DFT results

- tetragonal Ta4WCr (space group P4/mmm, tetragonal): HSEsol calculated band gap 0.00 eV
- hexagonal KZnSb (space group P-6m2, hexagonal): hybrid DFT (HSE06) calculated band gap 1.10 eV
- Pb5S4Se (space group I4/mmm): hybrid DFT (HSE06) calculated band gap 0.77 eV
- TePI (space group P3m1): r²SCAN+rVV10 calculated band gap 0.91 eV
- monoclinic NiSbAs (space group P2_1/c, monoclinic): DFT-PBEsol calculated band gap 0.00 eV
- hexagonal F (space group P6_3/m, hexagonal), at 4 GPa: GW (G0W0@PBEsol) calculated band gap 9.78 eV
- trigonal Ta2W2MoN5 (space group P3m1, trigonal), uniaxial [0001] strain of +2.4%: hybrid DFT (HSE06) calculated band gap 0.00 eV
- orthorhombic GaAl3PAs3 (space group Amm2, orthorhombic), +3% biaxial strain parallel to (001): hybrid DFT (HSE06) calculated band gap 1.63 eV
- cubic NiAl7 (space group Fm-3m, cubic): hybrid DFT (HSE06) calculated band gap 0.00 eV
- trigonal Zr2PdCu3Al2 (space group P3m1, trigonal): hybrid DFT (HSE06) calculated band gap 0.00 eV
- hexagonal HfScB4 (space group P6/mmm, hexagonal), 1/1 superlattice: HISS calculated band gap 0.00 eV
- tetragonal TaNbCu3Ti3 (space group P4mm, tetragonal): hybrid DFT (HSE06) calculated band gap 0.00 eV
- IrRhAl2 (space group Cmme): hybrid DFT (HSE06) calculated band gap 0.00 eV
- tetragonal NbPdSi (space group I4mm, tetragonal): hybrid DFT (HSE06) calculated band gap 0.00 eV
- LaTe2 (space group C2/m), +0.75% uniaxial strain along [100]: RS-DDH calculated band gap 0.90 eV
- PbSiO4 (space group Cmmm): WC calculated band gap 0.00 eV